First-principles data

Calculations on BaMnFeP2 (barium manganese iron phosphide) (space group I-4m2) with DFT-r2SCAN yield a volume of 20 Å³/atom. With DFT-r2SCAN, we obtain for the (110) surface of TaNbSi (tantalum niobium silicide) (space group Fmmm) (4.4 Å film) a surface energy of 2.4 J/m2. Calculations on Pb3SnS4 (lead tin sulfide) (space group C2/m) with DFT-HSE06 yield a calculated band gap of 0.5 eV. With mBEEF, we obtain for the (11-20) intermetallic RuCo2Ag surface (space group P3m1) (7.9 Å film) (remark: doubtful: it includes the strain energy of another functional's geometry) a surface energy of 1.4 J/m2. With MACE-MPA-0 (machine-learned potential), we obtain for tetragonal SrHfO3 (space group I4/mcm) a volume of 14 Å³/atom. As measured, YH2 (Fm-3m) has a bulk modulus of 86.4 GPa. With MACE-MPA-0 (machine-learned potential), we obtain for δ-YH2 (space group Fm-3m) a bulk modulus of 94 GPa. With GW (G0W0 from r²SCAN), we obtain for CuAgB2C8N8 (space group F-43m) a median energy of the optical transitions of 9.960 eV. With DFT-PBEsol, we obtain for the (110) intermetallic Ti4Fe5Al surface (space group P4/mmm) (4.1 Å film) (remark: doubtful) a calculated band gap of 0.0 eV. Calculations on InAl9Sb10 (indium aluminum antimonide) (space group P1) with DFT-HSE06 yield a calculated widest gap near the Fermi level of 1.657 eV and a calculated gap between filled and empty levels of 1.657 eV. With DFT-HSE06, we obtain for a neutral Cu vacancy defect in intermetallic Ba3CuIn (space group C2/m) (30-atom cell, from the pure elements) (remark: doubtful: it includes the strain energy of another functional's geometry) a formation energy of 0.2 eV. Calculations on the (010) Cs2Cd2SPo2 surface (space group C2/m) (9.4 Å film) with DFT-PBEsol yield an electron affinity of 3.1 eV. With DFT (LDA), we obtain for the (100) CASN surface (space group P21) (9.8 Å film) an ionization potential of 4.0 eV. Calculations on the (010) sodium carbide surface (space group Immm) (8.1 Å film) with DFT (LDA) yield an ionization potential of 5.2 eV. Calculations on the (100) Ag2B2SSe3 surface (space group C2) (9.0 Å film) with vdW-DF-cx (remark: doubtful: it includes the strain energy of another functional's geometry) yield a surface energy of 0.7 J/m2. Calculations on the (010) Na5Cl4Br surface (space group C2/m) (8.0 Å film) with DFT-PBEsol yield a calculated band gap of 4.1 eV. Calculations on Zn12Si5GeO24 (space group P1) with rigid-ion Morse (force field) yield an energy of mixing from Zn2SiO4 and Zn2GeO4 in the R-3 structure of 1.604 meV/atom. With DFT-HSE06, we obtain for the (100) surface of Cs2PdHgCl6 (cesium palladium mercury chloride) (space group I4/mmm) (3.7 Å film) a calculated band gap of 3.0 eV. With HSE06+D3(BJ), we obtain for Hf4Ta4TeSe3 (space group I4mm) a density of states within about 0.4 eV of the Fermi level of 0.428 states/eV per atom and an energy of mixing from HfTaSe and HfTaTe in the P4/nmm structure of 8.018 meV/atom. With DFT-r2SCAN, we obtain for Pb incorporated on the Al sublattice in intermetallic PtPd2Al (space group Fmmm) (1 in 8) a lattice constant a of 7.705 Å, a lattice constant b of 7.723 Å, a lattice constant c of 8.039 Å, a mean distance from the doped site to its 12 nearest neighbours of 2.861 Å and a change in volume per atom of 2.166 %. Calculations on a neutral Sb-on-Te antisite in USbTe (space group P4/nmm) (24-atom cell, from the pure elements) with PET-OMat-S (machine-learned potential) yield a formation energy of 0.8 eV. With DFT-PBEsol, we obtain for the (110) surface of HgZnTe2 (mercury zinc telluride) (space group I-42d) (13.4 Å film) an ionization potential of 5.0 eV. With DFT-PBEsol, we obtain for the (11-20) surface of Mg2Cd2S3Te (space group R3m) (10.5 Å film) a calculated band gap of 1.5 eV. Calculations on In5N2PAs2 (space group Cm) with DFT-HSE06 yield a density of states within about 0.4 eV of the Fermi level of 0.020 states/eV per atom. With r²SCAN+D4, we obtain for the (001) CsAuTeSe2 surface (space group C2/c) (14.5 Å film) (remark: doubtful: it includes the strain energy of another functional's geometry) a surface energy of 0.2 J/m2.